Simulation summary

When SnPb3O in Pm-3m, No. 221 is calculated with DFT (PBEsol), the formation enthalpy is -0.33 eV atom⁻¹.
We ran WC on beta-gallium(III) selenide ((001)-plane biaxial strain: -2.25%) and found that its theoretical energy gap is 1.08 eV. As measured, unstrained Ga2Se3 (β, Cc) has a band gap of 1.96 eV (300 K, indirect, electroabsorption).